r²SCAN shifted to the HSE06 gap predicts that HfO12S3Zn [R3c, rhombohedral] has an E_onset (direct absorption, α = 1/μm) of 6.74 eV, a calculated onset energy in excess of the band gap Eg of 0.05 eV, an E_onset (direct absorption, α = 10/μm) of 7.04 eV, a direct absorption coefficient at 589 nm of 0.00 per μm and an ideal solar cell efficiency for a 0.5 μm thick absorber with direct absorption only of 0.0 %.
r²SCAN shifted to the HSE06 gap gives InNa5O4 [Pmmn, orthorhombic] an E_onset (direct absorption, α = 1/μm) of 3.33 eV, a calculated onset energy in excess of the band gap Eg of 0.02 eV, an E_onset (direct absorption, α = 10/μm) of 3.73 eV, a direct absorption coefficient at 589 nm of 0.00 per μm and an ideal solar cell efficiency for a 0.5 μm thick absorber with direct absorption only of 2.1 %.
r²SCAN shifted to the HSE06 gap predicts that CaCs2O6Se2 [R-3m, rhombohedral] has an E_onset (direct absorption, α = 1/μm) of 5.97 eV, a calculated onset energy in excess of the band gap Eg of 0.10 eV, an E_onset (direct absorption, α = 10/μm) of 5.98 eV, a direct absorption coefficient at 589 nm of 0.00 per μm and an ideal solar cell efficiency for a 0.5 μm thick absorber with direct absorption only of 0.0 %.
r²SCAN+rVV10 shifted to the HSE06 gap predicts that C15H11ClO4 [P2_1, monoclinic] has an E_onset (direct absorption, α = 1/μm) of 4.27 eV, a calculated onset energy in excess of the band gap Eg of 0.54 eV, an E_onset (direct absorption, α = 10/μm) of 4.38 eV, a direct absorption coefficient at 589 nm of 0.00 per μm and an ideal solar cell efficiency for a 0.5 μm thick absorber with direct absorption only of 0.0 %.